LuAg4 in I4/m, (110) surface, 9.4 Å film
functional: r²SCAN+SOC
work function: 4.2 eV

tetragonal BaY₄In₅ in P4/mmm, (110) surface, 10.7 Å film
functional: r²SCAN+SOC
work function: 3.3 eV

trigonal AuSnAs in P3m1, (112̄0) surface, 5.9 Å film
functional: GGA-PBEsol
work function: 4.8 eV

Sr3Au2In7 in C2/m, (100) surface, 5.0 Å film
functional: r²SCAN+rVV10
work function: 3.6 eV

AgSn in I4/m, (100) surface, 10.6 Å film
functional: DFT-LDA
work function: 4.4 eV

triclinic silver(II) triflate in P1̄, two-dimensional structure, 1 layer
functional: DFT-LDA
work function: 7.1 eV

trigonal Cs₂TaBr₆ in P3̄m1, (0001) surface, 6.3 Å film
functional: HSE
work function: 3.3 eV

LaCo2Ga5 in Immm, (010) surface, 13.7 Å film
functional: HSE
work function: 3.9 eV

orthorhombic Rh₂Ge in Pnma, (100) surface, 8.1 Å film
functional: r²SCAN+SOC
work function: 4.5 eV

Y3Sc7 in C2/m, (100) surface, 8.3 Å film
functional: r²SCAN
work function: 3.1 eV

tetragonal LaIrRhSb₂ in P4/nmm, (100) surface, 4.6 Å film
functional: HLE17
work function: 4.4 eV

tetragonal CoSn₄ in P4/nbm, (100) surface, 12.4 Å film
functional: r²SCAN
work function: 4.2 eV